DFT results

tetragonal Fe4Pd3Pt (I4/mmm), spins alternating (110) planes | r2SCAN meta-GGA | net moment 0.00 μB per atom
trigonal ZnLiNaO2 (P3m1), -1.2% uniaxial strain along [0001] | DFT (PBEsol) | hole mass (harmonic mean over directions) 0.981 m_e | energy relative to the unstrained cell 0.612 meV/atom | uniaxial stress, positive in tension -1.282 GPa
tetragonal AlInPAs (I4_1md) | DFT (PBEsol) | energy of formation -0.13 eV per atom
orthorhombic Al2GaPAs2 (Imm2), -2% biaxial strain in the (100) plane | DFT (PBEsol) | volume 21.4 Å³ per atom